crystal & symmetry & system & method & remark & highest optical phonon frequency at Γ [cm^-1] \\
\hline
TiMoRu2 & P4/mmm & - & PET-OMAD-S (machine-learned potential) & without LO-TO splitting & 301 \\
BSb & - & nanosheet, in-plane strain: +1%, biaxial & DFT (PBEsol) & without LO-TO splitting & 689 \\